DFT results

NbTiPb2O6 (Fm-3m) was studied in PBEsol+DMFT, where its largest lasting magnetic moment of any d shell in the paramagnetic regime equals 0.162 μ_B and its maximum instantaneous local moment of a d shell equals 1.435 μ_B.
Co3ZrSc2 (P4/mmm) was studied in PBEsol+DMFT, where its largest lasting magnetic moment of any d shell in the paramagnetic regime equals 0.370 μ_B, its maximum instantaneous local moment of a d shell equals 1.468 μ_B and its quasiparticle mass enhancement equals 1.661.
Lu substituting for Mn in Mn3Sn (P63/mmc) (1 in 18) was studied in PBEsol+DMFT, where its largest lasting magnetic moment of any d shell in the paramagnetic regime equals 2.338 μ_B and its maximum instantaneous local moment of a d shell equals 2.874 μ_B.
a TaNb2VO8(010) slab (Imm2) (3.4 Å thick film) was studied in PBEsol+DMFT (remark: not the ground state), where its largest lasting magnetic moment of any d shell in the paramagnetic regime equals 2.899 μ_B and its maximum instantaneous local moment of a d shell equals 2.981 μ_B.
D019 Fe3Ge (P63/mmc) was studied in PBEsol+DMFT, where its largest lasting magnetic moment of any d shell in the paramagnetic regime equals 1.588 μ_B and its maximum instantaneous local moment of a d shell equals 2.246 μ_B.
Fe9ZrHf2 (R-3m) was studied in PBEsol+DMFT, where its largest lasting magnetic moment of any d shell in the paramagnetic regime equals 1.348 μ_B and its maximum instantaneous local moment of a d shell equals 2.173 μ_B.
Within PBEsol+DMFT, RuNa4H6 (R-3c) is found to have a largest lasting magnetic moment of any d shell in the paramagnetic regime of 0.014 μ_B and a maximum instantaneous local moment of a d shell of 1.177 μ_B.
NiMn3 (I4/mmm) was studied in PBEsol+DMFT, where its largest lasting magnetic moment of any d shell in the paramagnetic regime equals 1.058 μ_B, its maximum instantaneous local moment of a d shell equals 2.314 μ_B and its quasiparticle mass enhancement equals 2.176.
Antimony replacing vanadium in V2WTaSe8 (Imm2) (sublattice concentration 1/4) was studied in PBEsol+DMFT, where its largest lasting magnetic moment of any d shell in the paramagnetic regime equals 0.755 μ_B and its maximum instantaneous local moment of a d shell equals 1.960 μ_B.
Ir substituting for Rh (4-fold site) in MnRh5Se8 (I-4m2) (1 in 10) was studied in PBEsol+DMFT, where its largest lasting magnetic moment of any d shell in the paramagnetic regime equals 3.758 μ_B and its maximum instantaneous local moment of a d shell equals 3.900 μ_B.
Within PBEsol+DMFT, Nb2CSe2 (C2/m) is found to have a largest lasting magnetic moment of any d shell in the paramagnetic regime of 0.090 μ_B, a maximum instantaneous local moment of a d shell of 1.671 μ_B and a quasiparticle mass enhancement of 1.057.
Within PBEsol+DMFT, SnMn4Sb3 (P-6m2) is found to have a largest lasting magnetic moment of any d shell in the paramagnetic regime of 2.889 μ_B and a maximum instantaneous local moment of a d shell of 3.168 μ_B.
Within PBEsol+DMFT, Cu3Sr2S5 (Immm) is found to have a largest lasting magnetic moment of any d shell in the paramagnetic regime of 0.010 μ_B, a maximum instantaneous local moment of a d shell of 0.390 μ_B and a quasiparticle mass enhancement of 1.002.
MoWVGe6 (Fmm2) was studied in PBEsol+DMFT, where its largest lasting magnetic moment of any d shell in the paramagnetic regime equals 0.315 μ_B, its maximum instantaneous local moment of a d shell equals 1.870 μ_B and its quasiparticle mass enhancement equals 1.197.
a RhFe4Zr5(110) slab (P4/mmm) (4.5 Å thick film) was studied in PBEsol+DMFT, where its largest lasting magnetic moment of any d shell in the paramagnetic regime equals 1.020 μ_B, its maximum instantaneous local moment of a d shell equals 2.009 μ_B and its quasiparticle mass enhancement equals 1.815.
Titanium replacing hafnium (6-fold site) in Ti2Ni-type RhHf2 (sublattice concentration 1/16) was studied in PBEsol+DMFT, where its largest lasting magnetic moment of any d shell in the paramagnetic regime equals 0.151 μ_B and its maximum instantaneous local moment of a d shell equals 1.565 μ_B.
Within PBEsol+DMFT, ordered Hf0.5Zr0.5Fe2 (F-43m) is found to have a largest lasting magnetic moment of any d shell in the paramagnetic regime of 0.791 μ_B and a maximum instantaneous local moment of a d shell of 1.961 μ_B.
Zn substituting for Pt in L10 NiPt (P4/mmm) (1 in 16) was studied in PBEsol+DMFT, where its largest lasting magnetic moment of any d shell in the paramagnetic regime equals 0.303 μ_B and its maximum instantaneous local moment of a d shell equals 1.062 μ_B.
CoNiAs (F-43m) was studied in PBEsol+DMFT, where its largest lasting magnetic moment of any d shell in the paramagnetic regime equals 0.198 μ_B and its maximum instantaneous local moment of a d shell equals 1.427 μ_B.
SrCo5P2 (Immm) was studied in PBEsol+DMFT, where its largest lasting magnetic moment of any d shell in the paramagnetic regime equals 0.422 μ_B, its maximum instantaneous local moment of a d shell equals 1.437 μ_B and its quasiparticle mass enhancement equals 1.647.
Co4NiMn5 (P4/mmm) was studied in PBEsol+DMFT, where its largest lasting magnetic moment of any d shell in the paramagnetic regime equals 3.459 μ_B and its maximum instantaneous local moment of a d shell equals 3.634 μ_B.
Within PBEsol+DMFT, L12 Ni3Mn (Pm-3m) is found to have a largest lasting magnetic moment of any d shell in the paramagnetic regime of 3.339 μ_B and a maximum instantaneous local moment of a d shell of 3.541 μ_B.
Within PBEsol+DMFT, N substituting for O (3-fold site) in BaNiSe2O8 (R-3) (1 in 32) is found to have a largest lasting magnetic moment of any d shell in the paramagnetic regime of 1.865 μ_B and a maximum instantaneous local moment of a d shell of 1.903 μ_B.
Within PBEsol+DMFT, chlorine replacing selenium (next to 1 Mn, 1 Nb and 2 V) in MnVNbSe4 (P1) (sublattice concentration 1/16) is found to have a largest lasting magnetic moment of any d shell in the paramagnetic regime of 4.068 μ_B and a maximum instantaneous local moment of a d shell of 4.149 μ_B.
A film, in (100) orientation, of AgPd2Ti2 (≈15-Å-thick layer with the outermost Pd substituted by Au, indices in the ordered crystal's lattice basis) was studied in PBEsol+DMFT, where its largest lasting magnetic moment of any d shell in the paramagnetic regime equals 0.763 μ_B, its maximum instantaneous local moment of a d shell equals 1.825 μ_B and its quasiparticle mass enhancement equals 1.391.
Within PBEsol+DMFT, an Al3Mn(100) slab (P42/mnm) (6.2 Å thick film) is found to have a largest lasting magnetic moment of any d shell in the paramagnetic regime of 3.650 μ_B and a maximum instantaneous local moment of a d shell of 3.758 μ_B.
A neutral gallium antisite on the calcium site in Ga2PdPtCa (P4/nmm) (30-site supercell) was studied in PBEsol+DMFT, where its largest lasting magnetic moment of any d shell in the paramagnetic regime equals 0.005 μ_B and its maximum instantaneous local moment of a d shell equals 0.698 μ_B.
Fe substituting for Cr in CrCu7 (Fm-3m) (1 in 4) was studied in PBEsol+DMFT, where its largest lasting magnetic moment of any d shell in the paramagnetic regime equals 4.040 μ_B and its maximum instantaneous local moment of a d shell equals 4.163 μ_B.
A neutral Hf vacancy in ScHfCo2 (P4/mmm) (32-atom cell) was studied in PBEsol+DMFT, where its largest lasting magnetic moment of any d shell in the paramagnetic regime equals 0.380 μ_B and its maximum instantaneous local moment of a d shell equals 1.464 μ_B.
Within PBEsol+DMFT, delafossite PdCoO2 (R-3m) is found to have a largest lasting magnetic moment of any d shell in the paramagnetic regime of 0.097 μ_B and a maximum instantaneous local moment of a d shell of 1.031 μ_B.
Within PBEsol+DMFT, a CoRh(101) slab (I41/amd) (13.0 Å thick film) is found to have a largest lasting magnetic moment of any d shell in the paramagnetic regime of 1.465 μ_B, a maximum instantaneous local moment of a d shell of 1.881 μ_B and a quasiparticle mass enhancement of 2.380.
Within PBEsol+DMFT, the (110) surface of HfZrMoZn (F-43m) (4.7 Å film) is found to have a largest lasting magnetic moment of any d shell in the paramagnetic regime of 0.160 μ_B, a maximum instantaneous local moment of a d shell of 1.770 μ_B and a quasiparticle mass enhancement of 1.039.